Calculations on rhombohedral zinc indium gallium oxide (ZnInGaO4) (space group R3m) (modeled as an ordered crystal) with HSE06 (as a correction to r2SCAN forces) yield a cell parameter a of 3.313 Å and a lattice constant c of 25.837 Å.